Relaxed structures from a DFT study of interstitial O near the interface of SiO2 on GaN(1-100)

They can include metastable forms and reference structures, such as a clean host or a free molecule. Learned potentials proposed many of the starting structures, and made any amorphous part.

A periodic cell (Ga80H4N80O71Si35, charge +2), relaxed in r2SCAN:
270
Lattice="12.7344 0 0 0 10.3688 0 -0.7418 0.9081 25.2844" pbc="T T T"
N 10.899 4.703 0.414
Ga 10.916 2.729 0.582
N 4.587 4.846 0.623
Ga 10.951 7.939 0.641
Ga 1.401 8.043 0.598
N 10.861 9.888 0.643
N 1.471 10.032 0.597
Ga 1.412 2.797 0.67
N 7.72 4.614 0.695
N 1.405 4.749 0.661
Ga 7.745 8.025 0.738
Ga 4.6 2.888 0.786
Ga 4.55 8.068 0.8
N 4.629 10.017 0.826
Ga 7.742 2.703 0.933
N 7.704 9.981 0.905
Ga 12.532 0.239 1.485
Ga 9.349 5.355 1.536
Ga 12.492 5.423 1.46
N 12.52 2.189 1.566
Ga 6.178 5.422 1.647
Ga 2.977 5.481 1.583
N 9.355 7.309 1.623
N 12.558 7.375 1.587
Ga 9.363 0.215 1.715
Ga 2.99 0.286 1.682
N 2.992 2.236 1.674
N 9.413 2.156 1.72
N 2.928 7.422 1.671
N 6.167 7.371 1.685
Ga 6.149 0.274 1.832
N 6.122 2.209 1.826
N 12.516 4.788 3.345
Ga 12.521 2.826 3.402
N 2.984 4.813 3.429
N 9.358 4.778 3.417
Ga 12.542 8.01 3.416
N 12.536 9.973 3.372
Ga 9.382 2.825 3.513
Ga 2.977 2.859 3.489
N 6.165 4.806 3.495
Ga 2.95 8.03 3.492
Ga 6.166 8.007 3.527
Ga 9.362 7.978 3.467
N 9.36 9.931 3.523
N 2.976 9.986 3.496
Ga 6.16 2.858 3.6
N 6.159 9.953 3.611
Ga 1.364 5.429 4.327
Ga 10.958 5.419 4.338
Ga 7.781 0.236 4.447
Ga 10.976 0.228 4.373
Ga 1.361 0.254 4.36
Ga 4.545 0.256 4.448
N 1.368 2.208 4.371
N 7.785 2.192 4.446
N 10.972 2.183 4.406
Ga 4.556 5.445 4.394
Ga 7.781 5.425 4.386
N 1.367 7.381 4.405
N 4.549 7.391 4.422
N 7.774 7.371 4.42
N 10.966 7.37 4.387
N 4.547 2.207 4.452
Ga 1.377 2.84 6.203
Ga 10.952 2.834 6.227
N 1.381 4.794 6.186
N 4.574 4.803 6.24
N 7.776 4.793 6.236
N 10.947 4.79 6.199
Ga 1.391 8.023 6.23
Ga 10.963 8.012 6.228
N 1.379 9.977 6.209
N 10.959 9.965 6.224
Ga 7.779 2.84 6.266
Ga 4.563 2.852 6.264
Ga 4.556 8.025 6.259
Ga 7.772 8.019 6.257
N 4.556 9.974 6.271
N 7.769 9.969 6.278
N -0.2 2.193 7.145
N 2.962 2.201 7.143
Ga -0.199 5.421 7.133
Ga 2.964 5.437 7.132
Ga -0.194 10.611 7.145
N 6.172 2.208 7.162
N 9.369 2.198 7.182
Ga 6.179 5.434 7.15
Ga 9.371 5.428 7.153
N -0.18 7.375 7.178
N 2.966 7.391 7.2
N 6.16 7.385 7.164
N 9.375 7.381 7.17
Ga 2.955 10.618 7.152
Ga 6.157 10.621 7.151
Ga 9.375 10.611 7.154
Ga -0.201 2.831 8.965
Ga 2.973 2.846 8.961
Ga 9.36 2.846 9.013
Ga 6.17 2.866 8.983
N -0.198 4.787 8.982
N 2.974 4.803 8.972
N 6.192 4.818 9.004
N 9.369 4.799 9.009
Ga -0.129 8.016 9.005
Ga 6.143 8.027 8.987
Ga 9.381 8.023 9
N -0.192 9.961 8.988
N 2.965 9.976 8.988
N 6.149 9.977 8.98
N 9.353 9.975 8.999
Ga 2.974 8.032 9.053
Ga 7.735 10.669 9.849
N 1.385 2.178 9.861
N 4.577 2.202 9.869
N 7.75 2.242 9.936
N 10.952 2.173 9.916
Ga 10.959 5.394 9.946
Ga 1.389 5.454 9.905
Ga 4.572 5.456 9.88
N 7.769 7.38 9.892
N 11.006 7.359 9.908
Ga 1.39 10.586 9.93
Ga 4.555 10.613 9.899
Ga 10.953 10.594 9.899
Ga 7.791 5.42 9.96
N 4.565 7.408 9.994
N 1.419 7.401 10.084
Ga 1.394 2.872 11.638
Ga 7.559 8.182 11.59
Ga 11.001 2.773 11.746
Ga 4.553 2.876 11.665
N 1.386 4.831 11.717
N 4.583 4.829 11.688
Ga 11.233 8.023 11.668
N 4.517 9.975 11.725
N 7.661 10.097 11.674
Ga 7.696 2.812 11.802
N 10.989 4.701 11.78
N 7.799 4.766 11.824
N 1.39 9.928 11.761
N 10.946 9.926 11.751
Ga 4.541 8.04 11.865
Ga 1.473 8.011 12.037
O 9.811 6.941 12.443
N 2.962 2.239 12.53
N -0.131 2.122 12.622
N 9.357 2.161 12.618
Ga 9.304 10.585 12.603
N 6.077 2.191 12.735
Ga 3 5.416 12.663
Ga 6.16 5.4 12.684
N 6.205 7.364 12.678
Ga -0.177 10.547 12.72
Ga 2.958 10.641 12.71
Ga 6.079 10.621 12.688
Ga 9.418 5.064 12.842
Ga -0.174 5.346 12.765
N 8.947 7.892 12.844
N -0.185 7.314 12.934
N 3.094 7.374 13.12
H 9.396 2.363 13.621
Si 2.896 2.876 14.182
O 2.873 4.462 14.165
O 5.99 4.452 14.218
O 6.033 9.599 14.195
H 2.892 10.273 14.19
Si 0.04 2.741 14.264
O -0.204 4.322 14.263
Si 6.314 8.034 14.33
O -0.184 9.616 14.286
O 9.09 10.073 14.345
Si 5.758 2.877 14.355
Si 12.132 8.094 14.534
Si 9.11 8.492 14.517
O 9.452 5.057 14.629
O 1.516 2.291 14.792
O 4.278 2.374 14.835
Si 3.59 7.494 14.923
O 10.54 7.903 14.897
O 11.645 1.895 15.046
O 5.175 7.11 15
O 7.755 7.807 15.098
O 6.69 2.172 15.426
O 3.628 8.945 15.688
O 0.057 7.345 15.783
O 2.794 6.457 15.855
Si 9.37 4.691 16.209
Si 11.363 2.249 16.602
O 10.392 3.51 16.596
O 7.91 4.128 16.553
Si 7.268 2.689 16.845
O 8.225 1.448 17.147
O 0.037 2.665 17.255
O 9.654 5.878 17.255
Si 3.866 9.183 17.306
O 10.753 0.993 17.402
Si 0.06 7.595 17.408
Si 2.748 6.417 17.498
O 0.402 9.171 17.545
O 2.777 10.319 17.684
O 1.204 6.584 17.949
O 3.597 7.718 17.96
O 5.274 9.63 17.994
O 6.279 2.945 18.073
Si 9.341 1.045 18.204
O 3.39 5.099 18.166
O 11.45 7.343 18.243
Si 1.413 9.989 18.497
Si 10.109 6.54 18.66
Si 0.415 2.492 18.82
O 9.018 9.983 18.797
O 0.778 0.952 19.105
O 1.621 3.462 19.127
O 8.898 7.477 19.161
O 9.386 2.211 19.327
Si 3.086 4.014 19.348
O 4.13 2.794 19.371
Si 5.715 2.552 19.528
Si 5.612 9.844 19.6
O 11.91 2.938 19.732
O 1.796 8.979 19.674
O 6.032 1.013 19.848
O 10.435 5.585 19.946
Si 8.528 8.878 19.854
O 6.915 8.972 20.054
Si 10.575 2.374 20.421
O 4.282 9.555 20.502
O 6.36 3.419 20.746
O 3.137 4.654 20.822
Si 2.893 8.759 20.822
O 10.888 0.89 20.946
O 3.289 7.215 20.885
O 8.16 5.316 21.168
O 5.481 5.84 21.217
O 9.407 9.08 21.22
Si 9.758 5.056 21.331
O 10.072 3.471 21.489
Si 6.677 4.789 21.539
Si 3.88 5.884 21.514
O 12.05 8.965 21.777
Si 10.706 9.89 21.784
O 2.058 9.133 22.145
O 10.346 5.742 22.715
Si 0.577 9.274 22.784
O 3.504 5.807 23.103
O 0.313 10.862 23.114
O 6.678 4.691 23.172
O 10.53 10.41 23.304
O 2.636 0.888 23.841
O 8.216 11.024 23.828
O 5.436 11.061 23.889
O 8.274 6.627 23.95
Si 9.882 6.463 24.094
O 5.648 6.863 24.145
Si 1.099 1.285 24.248
Si 6.902 5.867 24.245
O 0.55 8.415 24.155
Si 9.755 1.028 24.275
O 10.093 2.594 24.36
O 0.792 2.849 24.358
Si 4.051 6.641 24.357
O 10.454 7.921 24.367
Si 6.866 1.168 24.536
Si 4.037 1.3 24.491
O 4.098 2.895 24.537
O 3.479 8.118 24.517
H 7.09 8.721 24.494
O 6.971 2.74 24.657
H 0.695 5.999 24.979

A periodic cell (Ga80H4N80O71Si35, charge +2, net moment 2 μB), relaxed in r2SCAN:
270
Lattice="12.7344 0 0 0 10.3688 0 -0.7418 0.9081 25.2844" pbc="T T T"
N 10.882 4.713 0.421
Ga 10.9 2.74 0.567
Ga 1.4 2.813 0.646
N 4.569 4.862 0.633
Ga 10.929 7.945 0.615
Ga 1.39 8.058 0.606
N 10.853 9.897 0.607
N 1.467 10.046 0.579
N 7.703 4.63 0.696
N 1.391 4.767 0.653
Ga 7.735 8.03 0.659
Ga 4.592 2.906 0.777
Ga 4.546 8.088 0.787
N 4.621 10.038 0.798
Ga 7.73 2.715 0.916
N 7.697 9.997 0.868
Ga 12.517 0.256 1.45
Ga 12.475 5.441 1.448
N 12.51 2.205 1.549
Ga 9.329 5.38 1.531
Ga 6.165 5.448 1.642
Ga 2.961 5.502 1.577
N 9.336 7.326 1.602
N 12.538 7.391 1.574
Ga 9.344 0.225 1.676
Ga 2.987 0.307 1.656
N 9.403 2.169 1.706
N 2.977 2.256 1.657
N 2.92 7.442 1.667
N 6.157 7.391 1.664
Ga 6.151 0.287 1.796
N 6.111 2.225 1.811
N 12.499 4.81 3.34
N 12.519 9.997 3.343
Ga 12.505 2.849 3.379
N 2.963 4.836 3.428
N 9.338 4.795 3.415
Ga 9.337 7.992 3.426
Ga 12.519 8.033 3.392
Ga 9.364 2.844 3.49
Ga 2.963 2.883 3.469
N 6.145 4.824 3.492
Ga 6.153 8.024 3.487
Ga 2.937 8.055 3.477
N 9.338 9.948 3.488
N 2.965 10.011 3.473
Ga 6.147 2.877 3.577
N 6.146 9.971 3.576
Ga 1.346 0.284 4.313
Ga 10.945 0.253 4.319
Ga 10.938 5.445 4.321
Ga 1.344 5.462 4.312
Ga 4.544 0.279 4.406
Ga 7.762 0.253 4.41
N 1.352 2.238 4.357
N 4.532 2.232 4.439
N 7.77 2.211 4.433
N 10.957 2.208 4.39
Ga 7.76 5.445 4.374
Ga 4.539 5.469 4.382
N 1.348 7.413 4.393
N 4.534 7.413 4.409
N 7.75 7.388 4.398
N 10.944 7.392 4.361
Ga 1.358 2.885 6.176
Ga 4.556 2.881 6.241
Ga 7.758 2.859 6.244
Ga 10.925 2.871 6.199
N 1.358 4.837 6.186
N 4.547 4.832 6.243
N 7.75 4.812 6.234
N 10.931 4.824 6.2
Ga 4.549 8.05 6.227
Ga 7.734 8.037 6.217
Ga 10.922 8.04 6.178
Ga 1.361 8.068 6.203
N 1.362 10.023 6.175
N 4.553 9.998 6.233
N 7.741 9.986 6.245
N 10.919 9.993 6.17
Ga 12.491 0.302 7.041
Ga 2.963 0.301 7.066
Ga 6.148 0.267 7.128
Ga 9.339 0.269 7.107
N 2.946 2.252 7.129
N 12.513 2.252 7.131
Ga 2.939 5.472 7.121
Ga 6.155 5.455 7.143
Ga 9.345 5.45 7.138
Ga 12.514 5.469 7.123
N 9.336 7.4 7.118
N 6.155 2.223 7.158
N 9.351 2.223 7.168
N -0.209 7.419 7.155
N 2.939 7.424 7.184
N 6.13 7.406 7.17
Ga -0.234 2.905 8.942
Ga 2.969 2.901 8.935
Ga 9.307 8.041 8.93
Ga 12.435 8.106 8.938
N 2.989 10.027 8.908
N 9.319 9.996 8.95
N 12.464 10.032 8.874
Ga 6.168 2.865 8.975
Ga 9.329 2.863 8.995
N 6.156 4.817 9.005
N 9.35 4.808 9.005
N -0.198 4.873 9.012
N 2.926 4.874 8.996
Ga 6.133 8.033 9
Ga 3.027 8.104 8.977
N 6.139 9.982 8.969
Ga 1.352 10.677 9.649
N 1.368 2.226 9.817
N 10.896 7.381 9.842
Ga 10.903 10.663 9.823
N 4.557 2.213 9.86
N 10.938 2.243 9.917
Ga 7.763 5.418 9.938
Ga 4.551 5.455 9.895
N 7.737 7.372 9.871
Ga 4.564 10.627 9.865
Ga 7.727 10.637 9.862
N 7.739 2.223 9.95
Ga 10.926 5.434 9.954
Ga 1.364 5.495 9.979
N 4.519 7.407 10.018
N 1.364 7.658 10.078
N 1.431 8.366 11.292
N 1.336 9.768 11.362
Ga 1.402 2.817 11.618
N 10.884 9.964 11.631
Ga 4.583 2.829 11.663
N 4.566 4.787 11.706
Ga 7.763 8.022 11.659
Ga 10.928 7.989 11.669
N 4.551 9.925 11.705
N 7.713 9.972 11.674
Ga 7.73 2.838 11.803
Ga 10.955 2.794 11.771
N 1.406 4.806 11.769
N 7.802 4.776 11.814
N 10.948 4.767 11.836
Ga 4.609 7.989 11.897
N 2.963 2.12 12.508
Ga -0.239 10.371 12.509
N -0.109 1.949 12.571
N 9.323 7.403 12.637
Ga 2.981 10.555 12.558
Ga 9.309 10.593 12.574
N 6.112 2.133 12.725
N 9.349 2.149 12.652
Ga 6.172 5.358 12.684
N 6.261 7.314 12.686
Ga 6.152 10.544 12.678
Ga 3.046 5.314 12.777
Ga 9.361 5.423 12.84
Ga -0.179 5.09 12.855
Ga 1.577 7.936 13.177
N 3.307 7.223 13.412
H 9.37 2.421 13.638
O 0.207 6.709 13.694
H 2.539 9.809 13.844
O 0.186 9.105 13.96
Si 2.904 2.703 14.194
O 2.793 4.285 14.22
O 5.88 4.398 14.2
Si 9.298 8.178 14.224
O 6.116 9.536 14.201
O 9.359 9.771 14.169
Si 0.076 2.429 14.261
Si 5.772 2.81 14.345
O -0.23 3.99 14.292
Si 6.452 7.975 14.331
O 9.446 5.064 14.625
O 1.569 2.004 14.773
O 4.308 2.209 14.795
Si 12.224 7.778 14.756
O 7.931 7.663 14.919
O 10.657 7.683 14.945
O 11.757 1.528 15.081
O 5.426 7.061 15.182
Si 3.843 7.374 15.152
O 6.737 2.203 15.439
O 3.77 8.89 15.767
O 2.965 6.383 16.062
O 0.153 7.425 16.128
Si 9.433 4.625 16.185
O 10.38 3.322 16.342
Si 11.373 2.099 16.568
O 7.971 4.122 16.644
Si 7.293 2.684 16.886
O 8.227 1.418 17.165
O 0.005 2.619 17.247
O 9.889 5.719 17.291
O 10.754 0.902 17.434
Si 3.942 9.213 17.383
Si 2.862 6.448 17.711
Si 0.135 7.656 17.739
O 2.797 10.323 17.659
O 0.367 9.252 17.816
O 6.26 2.89 18.09
O 3.709 7.769 18.089
O 5.319 9.696 18.087
Si 9.336 0.986 18.221
O 1.336 6.671 18.203
O 3.532 5.145 18.361
O 11.505 7.308 18.477
Si 1.499 10.083 18.606
Si 10.156 6.445 18.721
Si 0.429 2.56 18.814
O 9.005 9.921 18.791
O 1.61 3.595 19.03
O 8.909 7.39 19.125
O 0.933 1.082 19.184
O 9.404 2.171 19.322
O 4.102 2.728 19.403
Si 3.1 3.988 19.426
Si 5.702 2.516 19.561
O 11.913 2.956 19.732
Si 5.676 9.821 19.701
Si 8.572 8.795 19.849
O 1.928 9.093 19.766
O 6.064 0.999 19.946
O 10.427 5.495 20.009
O 6.969 8.917 20.099
Si 10.594 2.334 20.419
O 4.39 9.475 20.64
O 6.327 3.417 20.754
O 10.943 0.835 20.881
O 3.119 4.559 20.928
O 3.243 7.15 20.878
Si 2.968 8.727 20.92
O 8.148 5.263 21.201
O 5.446 5.82 21.228
O 9.483 9.002 21.188
Si 9.74 4.977 21.388
O 10.061 3.388 21.516
Si 6.648 4.776 21.562
Si 3.849 5.84 21.556
O -0.635 8.936 21.776
Si 10.752 9.857 21.764
O 2.106 9.071 22.228
O 10.339 5.676 22.753
Si 0.603 9.245 22.812
O 3.461 5.808 23.135
O 0.33 10.839 23.104
O 6.633 4.687 23.187
O 10.533 10.429 23.257
O 2.637 0.922 23.811
O 8.217 11.05 23.785
O 8.259 6.599 23.929
O 5.433 11.1 23.855
Si 9.864 6.453 24.102
O 5.62 6.857 24.137
Si 9.753 1.041 24.239
Si 1.098 1.294 24.23
Si 6.878 5.873 24.248
O 0.527 8.395 24.18
O 10.102 2.605 24.342
O 0.771 2.855 24.336
O 10.431 7.919 24.341
Si 4.03 6.652 24.373
H 7.057 8.741 24.437
Si 6.87 1.186 24.507
Si 4.037 1.331 24.468
O 4.09 2.927 24.522
O 3.46 8.129 24.516
O 6.986 2.756 24.642
H 0.68 6.03 24.976

A periodic cell (Ga80H4N80O71Si35, charge +2, net moment 2 μB), relaxed in r2SCAN:
270
Lattice="12.7344 0 0 0 10.3688 0 -0.7418 0.9081 25.2844" pbc="T T T"
N 10.887 4.687 0.42
Ga 10.907 2.714 0.576
N 4.572 4.834 0.623
Ga 10.936 7.923 0.63
Ga 1.396 8.035 0.599
N 10.856 9.876 0.638
N 1.468 10.023 0.592
Ga 1.406 2.787 0.665
N 7.705 4.606 0.69
N 1.395 4.74 0.658
Ga 7.738 8.01 0.67
Ga 4.596 2.878 0.786
Ga 4.552 8.057 0.789
N 4.627 10.009 0.819
Ga 7.734 2.693 0.926
N 7.702 9.977 0.891
Ga 12.479 5.415 1.449
Ga 12.524 0.23 1.473
Ga 9.331 5.355 1.528
N 12.515 2.179 1.565
Ga 6.168 5.422 1.636
Ga 2.968 5.475 1.577
N 9.34 7.303 1.61
N 12.549 7.366 1.581
Ga 9.35 0.203 1.704
Ga 2.99 0.277 1.673
N 9.407 2.146 1.716
N 2.984 2.228 1.674
N 2.924 7.415 1.669
N 6.162 7.365 1.675
Ga 6.154 0.262 1.82
N 6.115 2.2 1.824
N 12.507 4.781 3.343
Ga 12.514 2.819 3.394
N 2.974 4.808 3.43
N 9.344 4.769 3.412
Ga 9.345 7.968 3.434
Ga 12.531 8.004 3.401
N 12.532 9.967 3.369
Ga 9.374 2.817 3.501
Ga 2.972 2.853 3.483
N 6.155 4.8 3.488
Ga 2.946 8.025 3.483
Ga 6.165 7.999 3.5
N 9.354 9.924 3.519
N 2.972 9.981 3.495
Ga 6.156 2.851 3.589
N 6.157 9.947 3.605
Ga 1.357 0.252 4.346
Ga 1.353 5.427 4.313
Ga 10.943 5.414 4.317
Ga 7.777 0.229 4.438
Ga 10.966 0.224 4.357
Ga 4.548 0.252 4.436
N 1.361 2.205 4.375
N 7.78 2.187 4.447
N 10.965 2.178 4.404
Ga 4.552 5.443 4.379
Ga 7.769 5.422 4.375
N 1.358 7.378 4.402
N 4.546 7.388 4.416
N 7.765 7.367 4.42
N 10.951 7.364 4.366
N 4.543 2.204 4.453
Ga 1.37 2.841 6.197
Ga 10.94 2.83 6.215
N 1.369 4.798 6.19
N 4.567 4.805 6.236
N 7.762 4.793 6.234
N 10.931 4.785 6.188
Ga 1.374 8.028 6.212
Ga 4.568 8.029 6.231
Ga 7.758 8.018 6.243
Ga 10.929 8.014 6.178
N 1.377 9.979 6.212
N 10.956 9.965 6.222
Ga 7.773 2.838 6.257
Ga 4.567 2.852 6.253
N 4.558 9.976 6.27
N 7.769 9.968 6.28
Ga 2.96 0.261 7.129
N 2.961 2.208 7.142
Ga 2.961 5.436 7.108
Ga 6.17 5.44 7.143
Ga 9.356 5.425 7.137
Ga 12.51 5.417 7.106
N 12.518 7.373 7.146
Ga -0.198 10.62 7.127
Ga 6.162 10.623 7.148
Ga 9.372 10.614 7.149
N -0.209 2.196 7.15
N 6.17 2.211 7.171
N 9.364 2.198 7.189
N 2.96 7.393 7.182
N 6.149 7.393 7.184
N 9.366 7.38 7.164
Ga 2.993 2.839 8.95
Ga 12.421 8.064 8.91
Ga -0.227 2.817 8.964
Ga 9.349 2.846 9.012
Ga 6.183 2.87 8.985
N -0.245 4.78 8.971
N 2.98 4.806 8.964
N 6.171 4.825 9.004
N 9.353 4.798 8.998
Ga 6.163 8.045 9.009
Ga 9.345 8.028 8.98
Ga 3.07 8.088 8.961
N -0.184 9.978 9
N 2.986 10.001 8.99
N 6.163 9.991 8.988
N 9.373 9.981 9.007
N 1.389 2.207 9.861
N 4.585 2.228 9.889
Ga 1.364 5.297 9.852
Ga 7.773 5.428 9.938
Ga 10.92 5.407 9.945
Ga 4.569 5.478 9.884
N 1.356 7.356 9.893
N 7.766 7.384 9.898
Ga 1.416 10.607 9.926
Ga 4.589 10.641 9.911
Ga 10.959 10.617 9.914
Ga 7.751 10.656 9.872
N 7.754 2.241 9.964
N 10.943 2.197 9.957
N 4.54 7.434 10.02
N 10.957 7.371 9.967
N 1.113 7.547 11.139
Ga 1.419 2.869 11.648
Ga 4.606 2.938 11.672
N 1.357 4.854 11.721
N 4.558 4.894 11.706
Ga 7.781 8.075 11.679
N 4.588 10.024 11.74
N 7.751 10.017 11.677
Ga 7.735 2.884 11.818
Ga 10.941 2.859 11.779
N 7.793 4.826 11.808
N 10.881 4.798 11.804
Ga 10.91 8.003 11.773
N 11.003 9.942 11.776
N 1.497 10.142 11.799
Ga 4.619 8.096 11.889
N -0.136 2.175 12.627
N 3.015 2.348 12.563
Ga -0.162 10.605 12.645
Ga 9.338 10.633 12.587
N 6.12 2.206 12.742
N 9.356 2.184 12.657
Ga 6.165 5.443 12.675
Ga 2.968 5.496 12.671
N 6.266 7.394 12.67
N 9.33 7.483 12.722
Ga 6.192 10.612 12.694
Ga 3.105 10.802 12.731
Ga -0.241 5.212 12.766
Ga 9.328 5.481 12.849
Ga 1.671 8.514 12.81
O 12.137 7.03 13.165
N 3.177 7.427 13.309
H 9.379 2.436 13.65
O 0.252 9.159 14.007
H 2.929 10.211 14.142
Si 2.941 2.976 14.213
O 6.015 4.485 14.203
O 2.837 4.555 14.184
O 6.085 9.601 14.213
O 9.148 9.893 14.201
Si 0.087 2.7 14.295
O -0.241 4.265 14.316
Si 6.406 8.039 14.324
Si 9.226 8.303 14.316
Si 5.813 2.911 14.358
O 9.369 5.194 14.637
Si 12.133 7.856 14.626
O 1.585 2.324 14.812
O 4.318 2.461 14.856
O 7.864 7.717 14.964
O 11.837 1.675 15.064
O 5.323 7.103 15.068
Si 3.746 7.46 15.064
O 10.615 8.03 15.09
O 6.746 2.22 15.435
O 0.122 7.133 15.836
O 3.727 8.924 15.773
O 2.956 6.413 15.984
O 10.198 3.274 16.165
Si 9.338 4.646 16.157
Si 11.272 2.152 16.52
O 7.882 4.169 16.661
Si 7.244 2.71 16.902
O 10.678 0.867 17.274
O 8.149 1.443 17.253
O -0.247 2.818 17.332
O 9.866 5.661 17.295
Si 3.934 9.181 17.385
Si 0.155 7.473 17.461
O 0.527 9.048 17.473
Si 2.868 6.384 17.623
O 2.835 10.321 17.718
O 1.307 6.498 18.034
O 5.345 9.623 18.043
O 6.187 2.915 18.086
O 3.651 7.729 18.071
Si 9.348 1.015 18.201
O 3.522 5.073 18.283
O 11.538 7.27 18.287
Si 1.437 9.963 18.456
Si 10.182 6.461 18.668
Si 0.373 2.499 18.798
O 0.675 0.921 18.895
O 1.685 3.373 18.931
O 9.025 9.998 18.879
O 8.965 7.45 19.062
O 9.585 2.254 19.216
Si 3.092 3.947 19.391
O 4.132 2.73 19.52
Si 5.725 2.499 19.578
O 1.797 9.035 19.702
Si 5.668 9.794 19.657
O 6.081 0.966 19.903
O 12.063 2.903 19.945
Si 8.574 8.806 19.854
O 10.453 5.556 19.993
O 6.96 8.89 20.078
Si 10.635 2.353 20.454
O 4.32 9.487 20.527
O 6.428 3.369 20.753
Si 2.902 8.729 20.833
O 10.834 0.839 20.946
O 2.99 4.607 20.855
O 3.242 7.165 20.86
O 8.139 5.324 21.159
O 5.396 5.726 21.195
O 9.455 8.963 21.222
Si 9.732 5.023 21.354
O 10.022 3.429 21.485
Si 6.663 4.76 21.538
Si 3.8 5.825 21.519
O 12.076 8.943 21.774
Si 10.712 9.837 21.797
O 2.079 9.1 22.162
O 10.33 5.692 22.735
Si 0.593 9.255 22.793
O 3.441 5.791 23.108
O 0.321 10.846 23.105
O 6.678 4.673 23.163
O 10.53 10.374 23.308
O 2.636 0.882 23.834
O 8.22 11.03 23.81
O 8.263 6.602 23.947
O 5.435 11.069 23.876
Si 9.868 6.44 24.103
O 5.616 6.816 24.115
Si 1.099 1.275 24.243
Si 6.887 5.852 24.239
O 0.549 8.4 24.161
Si 9.756 1.013 24.267
O 10.114 2.576 24.352
O 0.787 2.838 24.353
Si 4.025 6.622 24.352
O 10.451 7.895 24.361
H 7.036 8.72 24.448
Si 6.87 1.165 24.527
Si 4.037 1.299 24.485
O 4.085 2.895 24.532
O 3.466 8.102 24.514
O 6.974 2.738 24.649
H 0.686 5.991 24.977
